Simulation summary

4H-silicon carbide (P63mc), yttrium on the silicon site, in its lowest form at each charge by r2SCAN meta-GGA (remark: the spin is unsure; one charge would lose its carrier to a band; not checked against measurements) => transition level ε(+1/0) measured from the VBM -0.04 eV, linear pressure coefficient of ε(+1/0) − E_VBM 2 meV/GPa, pressure coefficient of E_C − ε(+1/0) 0 meV/GPa
tetragonal hafnia (HfO2) (P42/nmc), chromium on the hafnium site by HSE06 hybrid DFT (remark: less sure for a partly filled d or f shell; a charge may not be stable; the host's gap may be too narrow; this method missed its lab check) => transition level ε(+2/+1) measured from the VBM 1.28 eV, transition level ε(+2/+1) measured down from the CBM 5.04 eV, transition level ε(+1/0) measured from the VBM 1.40 eV, transition level ε(+1/0) measured down from the CBM 4.92 eV